DFT results

We ran r²SCAN with the RPA's correction on a neutral B vacancy in W15IrB16 (space group C2) and found that its energy of a vacancy of the most electronegative element with the RPA's correction is -0.06 eV. We ran r²SCAN with the RPA's correction on a neutral N monovacancy (V_N) in W5N6 (space group P63/mcm, #193) and found that its energy of a vacancy of the most electronegative element with the RPA's correction is 3.01 eV.